[DD-RSH-CAM] beta-K₂CO₃: computed lowest direct band-to-band transition energy minus band gap in DD-RSH-CAM = 0.00 eV